DFT results

- clean (100) surface of TiN, reaction Si(OEt)4 → Si(OEt)3* + OEt* (dissociative adsorption), 1.16 nm² surface cell: r2SCAN+rVV10 (remark: crowded by its periodic images) TS bond length of the Si–O bond that is cleaved 3.67 Å, lower bound on the size of the imaginary frequency along the reaction coordinate at the TS 56 cm^-1
- β-Si3N4(0001) with NH2 and NH coverages of 6.0 and 6.0 nm⁻², etch step (*N)2(*NH)SiCl + H2O(g) → (*N)2(*NH)Si(OH) + HCl(g) (H2O replacing Cl), 1.50 nm² surface cell: r2SCAN+rVV10 (remark: the saddle may be that of another motion) Si-O distance at the transition state (a bond that the reaction forms) 3.03 Å, Cl-H distance at the transition state (a bond that the reaction forms) 2.06 Å, scissile O–H bond length in the transition structure 0.99 Å, scissile Si–Cl bond length in the transition structure 3.77 Å
- Si(100)-(2×1) saturated with coadsorbed NH2 and H (one of each per dimer, NH2 in a same-side arrangement along the row), etch step (*Si)2(*SiH)Si(NH2) + H2O(g) + H2O(g) → (*Si)2Si(NH2)(OH) + *SiH2 + H2O(g) (H2O breaking the Si-Si dimer bond, with a second H2O as the proton's relay), 1.18 nm² surface cell: r2SCAN+rVV10 (remark: the saddle may be that of another motion) Si-O distance at the transition state (a bond that the reaction forms) 1.83 Å, O-H distance at the transition state (a bond that the reaction forms) 1.49 Å, Si-H distance at the transition state (a bond that the reaction forms) 2.43 Å, O···H distance in the TS, shorter of the two bonds that break 0.98 Å, O-H bond length at the saddle point, longer of two broken bonds 1.04 Å, TS bond distance of the Si–Si bond cleaved in the reaction 3.61 Å